Computed values

Formula, Space group, System, Theory, Remark, Result
wolfram, "Im-3m, no. 229", "ordered alloy with Ta substituting for 1 of 16 W atoms, charge-neutral W15Ta cell with Pm-3m symmetry, uniaxial tensile loading along [100], all other stress components relaxed to zero", DFT (r2SCAN), -, true tensile stress (at 15% tensile strain) 32.5 GPa; true tensile stress (at 17.5% tensile strain) 32.7 GPa; true tensile stress (at 18.8% tensile strain) 32.3 GPa; true tensile stress (at 20% tensile strain) 31.2 GPa
potassium metatantalate, "Pm-3m, no. 221", "cubic perovskite, uniaxial tension along [110], lateral stresses relaxed", DFT (PBEsol), past the first instability in r2SCAN, true tensile stress (at 15% tensile strain) 36.9 GPa; true tensile stress (at 17.5% tensile strain) 41.7 GPa; true tensile stress (at 20% tensile strain) 45.9 GPa; true tensile stress (at 22.5% tensile strain) 49.5 GPa; true tensile stress (at 25% tensile strain) 52.6 GPa; true tensile stress (at 27.5% tensile strain) 55.0 GPa
nickel monoaluminide, "Pm-3m, no. 221", "stretched along [100] with all other stress components relaxed to a constant 8 GPa hydrostatic pressure, stress and strain in excess of their hydrostatic values", DFT (PBEsol), past the first instability in r2SCAN, true tensile stress (at 37.5% tensile strain) 33.6 GPa
tungsten monocarbide, "P-6m2, no. 187", "WC-type crystal, 1D strain normal to (0001), transverse cell dimensions held constant", RPBE, -, true tensile stress (at 1.2% tensile strain) 10.6 GPa; true tensile stress (at 3% tensile strain) 25.1 GPa; true tensile stress (at 6% tensile strain) 45.5 GPa; true tensile stress (at 9% tensile strain) 61.9 GPa; true tensile stress (at 12% tensile strain) 74.9 GPa
barium metastannate, "Pm-3m, no. 221", "cubic perovskite, uniaxial tension along [111], lateral stresses relaxed", DFT (r2SCAN), past the first instability in r2SCAN, true tensile stress (at 27.5% tensile strain) 37.3 GPa; true tensile stress (at 30% tensile strain) 37.9 GPa; true tensile stress (at 32.5% tensile strain) 38.6 GPa; true tensile stress (at 35% tensile strain) 38.9 GPa; true tensile stress (at 37.5% tensile strain) 38.5 GPa; true tensile stress (at 40% tensile strain) 37.4 GPa
BN, P63/mmc, "layered hexagonal structure, in tension along [10-10], other stresses relaxed", r2SCAN+rVV10, -, true tensile stress (at 1% tensile strain) 8.69 GPa; true tensile stress (at 2.5% tensile strain) 21.0 GPa; true tensile stress (at 5% tensile strain) 40.2 GPa; true tensile stress (at 7.5% tensile strain) 56.8 GPa; true tensile stress (at 10% tensile strain) 70.7 GPa; true tensile stress (at 12.5% tensile strain) 81.7 GPa
titanium(IV) oxide, "P4_2/mnm, no. 136", "rutile-type structure, uniaxial tension along [110], other stresses relaxed", DFT (PBEsol), past the first instability in r2SCAN, true tensile stress (at 13.8% tensile strain) 28.9 GPa; true tensile stress (at 15% tensile strain) 28.8 GPa; true tensile stress (at 17.5% tensile strain) 28.5 GPa; true tensile stress (at 20% tensile strain) 27.4 GPa
elemental ruthenium, "P6_3/mmc, no. 194", "ordered alloy with P substituting for 1 of 16 Ru atoms, neutral Ru15P cell of symmetry Pm, in tension along [0001], other stresses relaxed", RPBE, "the cell distorts with no load, and only one orientation of that was followed", true tensile stress (at 1% tensile strain) 3.75 GPa; true tensile stress (at 2.5% tensile strain) 9.15 GPa; true tensile stress (at 5% tensile strain) 17.4 GPa; true tensile stress (at 7.5% tensile strain) 23.9 GPa; true tensile stress (at 8.8% tensile strain) 26.2 GPa; true tensile stress (at 10% tensile strain) 27.7 GPa
pentatungsten trisilicide, "I4/mcm, no. 140", "W5Si3 structure, under uniaxial tensile stress along [110]", RPBE, -, true tensile stress (at 1% tensile strain) 3.57 GPa; true tensile stress (at 2.5% tensile strain) 8.39 GPa; true tensile stress (at 5% tensile strain) 14.9 GPa; true tensile stress (at 7.5% tensile strain) 19.5 GPa; true tensile stress (at 10% tensile strain) 22.6 GPa
stannic sulfide, "P-3m1, no. 164", "1T polytype, pulled in tension in the [0001] direction, other stresses relaxed", r2SCAN+rVV10, -, true tensile stress (at 1% tensile strain) 0.25 GPa; true tensile stress (at 2.5% tensile strain) 0.58 GPa; true tensile stress (at 5% tensile strain) 0.94 GPa; true tensile stress (at 7.5% tensile strain) 1.12 GPa; true tensile stress (at 8.8% tensile strain) 1.23 GPa; true tensile stress (at 9.4% tensile strain) 1.24 GPa
indium monoarsenide, "F-43m, no. 216", "under uniaxial tension along [221], all other stress components relaxed", DFT (r2SCAN), -, true tensile stress (at 15% tensile strain) 9.21 GPa; true tensile stress (at 17.5% tensile strain) 9.82 GPa; true tensile stress (at 20% tensile strain) 10.1 GPa; true tensile stress (at 22.5% tensile strain) 10.0 GPa; true tensile stress (at 25% tensile strain) 8.63 GPa
zirconium(IV) oxide, "P2_1/c, no. 14", "baddeleyite lattice, a < b < c, β = 99°, stretched along [010], other σij = 0", RPBE, -, true tensile stress (at 6.9% tensile strain) 13.5 GPa
gallium(III) antimonide, "F-43m, no. 216", "under uniaxial tension along [211], all other stress components relaxed", RPBE, -, true tensile stress (at 1% tensile strain) 0.69 GPa; true tensile stress (at 2.5% tensile strain) 1.72 GPa; true tensile stress (at 5% tensile strain) 3.25 GPa; true tensile stress (at 7.5% tensile strain) 4.61 GPa; true tensile stress (at 10% tensile strain) 5.71 GPa; true tensile stress (at 12.5% tensile strain) 6.54 GPa
trimolybdenum silicide, "Pm-3n, no. 223", "Cr3Si structure, under uniaxial tensile stress along [100]", DFT (PBEsol), -, true tensile stress (at 15% tensile strain) 35.7 GPa; true tensile stress (at 17.5% tensile strain) 37.4 GPa
BaTiO3, P4mm, "tetragonal perovskite structure, in tension along [111], other stresses relaxed", DFT (PBEsol), "in r2SCAN the structure is unstable, or nearly so, even before it's strained", true tensile stress (at 1% tensile strain) 1.49 GPa; true tensile stress (at 1.75% tensile strain) 3.14 GPa; true tensile stress (at 2.5% tensile strain) 4.63 GPa; true tensile stress (at 5% tensile strain) 8.77 GPa; true tensile stress (at 7.5% tensile strain) 11.7 GPa; true tensile stress (at 10% tensile strain) 13.5 GPa
vanadium metal, "Im-3m, no. 229", "under uniaxial tension along [111], all other stress components relaxed", DFT (PBEsol), past the first instability in r2SCAN, true tensile stress (at 27.5% tensile strain) 30.0 GPa; true tensile stress (at 30% tensile strain) 31.9 GPa; true tensile stress (at 32.5% tensile strain) 33.4 GPa; true tensile stress (at 35% tensile strain) 34.3 GPa; true tensile stress (at 37.5% tensile strain) 34.3 GPa; true tensile stress (at 40% tensile strain) 33.3 GPa
copper, "Fm-3m, no. 225", "ordered alloy with Ca substituting for 1 of 16 Cu atoms, charge-neutral Cu15Ca supercell (Im-3m) under uniaxial tensile stress along [110]", DFT (PBEsol), -, true tensile stress (at 7.5% tensile strain) 3.28 GPa; true tensile stress (at 10% tensile strain) 2.65 GPa
yttrium sesquioxide, "Ia-3, no. 206", "bixbyite (Ia-3), pulled along [100], other stress components allowed to relax", DFT (r2SCAN), -, true tensile stress (at 1% tensile strain) 1.52 GPa; true tensile stress (at 2.5% tensile strain) 3.91 GPa; true tensile stress (at 5% tensile strain) 8.23 GPa; true tensile stress (at 7.5% tensile strain) 12.8 GPa; true tensile stress (at 10% tensile strain) 17.7 GPa; true tensile stress (at 12.5% tensile strain) 22.7 GPa
equiatomic cobalt-iron, "Pm-3m, no. 221", "under uniaxial tension along [110], all other stress components relaxed", DFT (PBEsol), past the first instability in PBEsol, true tensile stress (at 15% tensile strain) 32.4 GPa; true tensile stress (at 17.5% tensile strain) 34.9 GPa; true tensile stress (at 20% tensile strain) 36.6 GPa; true tensile stress (at 22.5% tensile strain) 38.1 GPa; true tensile stress (at 25% tensile strain) 38.8 GPa; true tensile stress (at 27.5% tensile strain) 38.7 GPa
barium zirconium oxide, "Pm-3m, no. 221", "cubic perovskite, uniaxial tension along [111], lateral stresses relaxed", DFT (PBEsol), past the first instability in r2SCAN, true tensile stress (at 7.5% tensile strain) 14.7 GPa; true tensile stress (at 10% tensile strain) 18.9 GPa; true tensile stress (at 12.5% tensile strain) 22.9 GPa; true tensile stress (at 15% tensile strain) 26.5 GPa; true tensile stress (at 17.5% tensile strain) 30.0 GPa; true tensile stress (at 20% tensile strain) 33.2 GPa
tungsten(IV) selenide, "P6_3/mmc, no. 194", "2H structure, tensile strain applied along [10-10], other strain components free to relax", r2SCAN+rVV10, -, true tensile stress (at 1% tensile strain) 1.87 GPa; true tensile stress (at 2.5% tensile strain) 4.46 GPa; true tensile stress (at 5% tensile strain) 8.32 GPa; true tensile stress (at 7.5% tensile strain) 11.6 GPa; true tensile stress (at 10% tensile strain) 14.5 GPa; true tensile stress (at 12.5% tensile strain) 16.9 GPa
cobalt metal, "P6_3/mmc, no. 194", "tensile axis [0001], superimposed isotropic tension held at 2 GPa, remaining stresses relaxed, with the hydrostatically expanded crystal as the stress and strain reference", DFT (r2SCAN), past the first instability in PBEsol, true tensile stress (at 27.5% tensile strain) 35.6 GPa; true tensile stress (at 30% tensile strain) 36.0 GPa; true tensile stress (at 32.5% tensile strain) 35.9 GPa; true tensile stress (at 35% tensile strain) 35.5 GPa; true tensile stress (at 37.5% tensile strain) 34.8 GPa
cadmium(II) telluride, "F-43m, no. 216", "strained along the (100) plane normal, no lateral cell relaxation", DFT (r2SCAN), -, true tensile stress (at 1.2% tensile strain) 0.61 GPa; true tensile stress (at 3% tensile strain) 1.50 GPa; true tensile stress (at 6% tensile strain) 2.89 GPa; true tensile stress (at 9% tensile strain) 4.17 GPa; true tensile stress (at 12% tensile strain) 5.34 GPa; true tensile stress (at 15% tensile strain) 6.41 GPa
barium difluoride, "Fm-3m, no. 225", "fluorite lattice, pulled along [111], free to deform laterally and in shear", DFT (r2SCAN), -, true tensile stress (at 1% tensile strain) 0.69 GPa; true tensile stress (at 2.5% tensile strain) 1.68 GPa; true tensile stress (at 5% tensile strain) 3.20 GPa; true tensile stress (at 7.5% tensile strain) 4.45 GPa; true tensile stress (at 10% tensile strain) 5.39 GPa; true tensile stress (at 12.5% tensile strain) 5.95 GPa
ZrC, Fm-3m, "in tension along [110], other stresses relaxed", RPBE, past the first instability in r2SCAN, true tensile stress (at 15% tensile strain) 38.7 GPa; true tensile stress (at 17.5% tensile strain) 42.0 GPa; true tensile stress (at 20% tensile strain) 44.6 GPa; true tensile stress (at 22.5% tensile strain) 46.5 GPa; true tensile stress (at 25% tensile strain) 47.7 GPa; true tensile stress (at 27.5% tensile strain) 48.3 GPa
RhSi, P213, "B20 structure, in tension along [111], other stresses relaxed", DFT (PBEsol), -, true tensile stress (at 15% tensile strain) 20.2 GPa; true tensile stress (at 17.5% tensile strain) 20.4 GPa; true tensile stress (at 20% tensile strain) 20.5 GPa; true tensile stress (at 22.5% tensile strain) 20.7 GPa; true tensile stress (at 25% tensile strain) 20.8 GPa; true tensile stress (at 27.5% tensile strain) 20.6 GPa
TaAl3, I4/mmm, "D022 structure, in tension along [101], other stresses relaxed", DFT (r2SCAN), -, true tensile stress (at 1% tensile strain) 2.69 GPa; true tensile stress (at 2.5% tensile strain) 6.37 GPa; true tensile stress (at 5% tensile strain) 11.6 GPa; true tensile stress (at 7.5% tensile strain) 15.7 GPa; true tensile stress (at 10% tensile strain) 18.6 GPa; true tensile stress (at 12.5% tensile strain) 20.5 GPa
niobium(III) nitride, "Fm-3m, no. 225", "under uniaxial tension along [221], all other stress components relaxed", DFT (PBEsol), "in r2SCAN the structure is unstable, or nearly so, even before it's strained", true tensile stress (at 1% tensile strain) 2.12 GPa; true tensile stress (at 2.5% tensile strain) 5.62 GPa; true tensile stress (at 5% tensile strain) 11.2 GPa; true tensile stress (at 7.5% tensile strain) 15.5 GPa; true tensile stress (at 10% tensile strain) 16.0 GPa; true tensile stress (at 11.2% tensile strain) 16.2 GPa
SiO2, P42/mnm, "rutile-type structure, in tension along [001], other stresses relaxed", DFT (r2SCAN), -, true tensile stress (at 15% tensile strain) 58.3 GPa
HfSi2, Cmcm, "C49 structure, axes c < a < b, in tension along [100], other stresses relaxed", DFT (PBEsol), -, true tensile stress (at 1% tensile strain) 1.94 GPa; true tensile stress (at 2.5% tensile strain) 4.72 GPa; true tensile stress (at 5% tensile strain) 9.04 GPa; true tensile stress (at 7.5% tensile strain) 12.8 GPa; true tensile stress (at 10% tensile strain) 15.8 GPa
ZrN, Fm-3m, "in tension along [211], other stresses relaxed", DFT (r2SCAN), -, true tensile stress (at 1% tensile strain) 3.54 GPa; true tensile stress (at 2.5% tensile strain) 8.72 GPa; true tensile stress (at 5% tensile strain) 16.8 GPa; true tensile stress (at 7.5% tensile strain) 23.8 GPa; true tensile stress (at 10% tensile strain) 29.4 GPa; true tensile stress (at 12.5% tensile strain) 33.0 GPa
disilicon dinitride oxide, "Cmc2_1, no. 36", "sinoite structure, c < b < a convention, loaded in tension along [010], lateral stresses free to relax", DFT (PBEsol), -, true tensile stress (at 1% tensile strain) 2.12 GPa; true tensile stress (at 2.5% tensile strain) 5.40 GPa; true tensile stress (at 5% tensile strain) 11.0 GPa; true tensile stress (at 7.5% tensile strain) 16.6 GPa; true tensile stress (at 10% tensile strain) 22.1 GPa; true tensile stress (at 12.5% tensile strain) 27.4 GPa